Q: What does r²SCAN give for ordered LaIn₁.₅Ga₀.₅ (Pmm2)?
A: The worst-axis ρ_0λ is 29.3 ×10⁻¹⁶ Ω m².

Q: What does r²SCAN give for Sc4TiAu5 (P4/mmm)?
A: The worst-axis ρ_0λ is 12.2 ×10⁻¹⁶ Ω m² and the current spin polarization is -20 %.

Q: What does r²SCAN give for La2Pd2Ga (Immm)?
A: The worst-axis ρ_0λ is 16.9 ×10⁻¹⁶ Ω m².

Task: estimate the r²SCAN result for Ca2PtCu4Ge3 (P-4m2).
Answer: worst-axis ρ_0λ 58.7 ×10⁻¹⁶ Ω m²

Task: estimate the r²SCAN result for RhPt₉Sn₂ (P4/mmm).
Answer: worst-axis ρ_0λ 21.1 ×10⁻¹⁶ Ω m² and current spin polarization 13 %

Q: What does r²SCAN give for Fe3Ga (I4/mmm)?
A: The worst-axis ρ_0λ is 9.58 ×10⁻¹⁶ Ω m² and the current spin polarization is 74 %.

Task: estimate the r²SCAN result for Y₄InAlO (Cmcm).
Answer: worst-axis ρ_0λ 92.7 ×10⁻¹⁶ Ω m²

Task: estimate the r²SCAN result for Ag₄Au₂Ga (Cmmm).
Answer: worst-axis ρ_0λ 21.1 ×10⁻¹⁶ Ω m²

Q: What does r²SCAN give for Sr₃Pt₄In₄ (Immm)?
A: The worst-axis ρ_0λ is 29.7 ×10⁻¹⁶ Ω m².

Q: What does r²SCAN give for Sr2PtP3 (Fmmm)?
A: The worst-axis ρ_0λ is 87.2 ×10⁻¹⁶ Ω m².

Q: What does r²SCAN give for MgCo₃P₂ (C2/m)?
A: The worst-axis ρ_0λ is 102 ×10⁻¹⁶ Ω m².

Task: estimate the r²SCAN result for Zr₈Ga₂C₃N₃ (P3̄m1).
Answer: worst-axis ρ_0λ 58.6 ×10⁻¹⁶ Ω m²

Q: What does r²SCAN give for TiNbPd (P3̄m1)?
A: The worst-axis ρ_0λ is 13.7 ×10⁻¹⁶ Ω m².

Task: estimate the r²SCAN result for CuPdPtSe4 (Imma).
Answer: worst-axis ρ_0λ 25.8 ×10⁻¹⁶ Ω m²

Task: estimate the r²SCAN result for HfPdCu₂ (Pmmn).
Answer: worst-axis ρ_0λ 19.8 ×10⁻¹⁶ Ω m²

Q: What does r²SCAN give for TiNbAs (Pmmn)?
A: The worst-axis ρ_0λ is 22.5 ×10⁻¹⁶ Ω m².